First-principles data

Compound	Space group	Functional	Remark	Formation energy [eV per atom]
monoclinic Ti₄Pt₃NiSi₈	Pm, No. 6	optB88-vdW	doubtful: it includes the strain energy of another functional's geometry	-0.4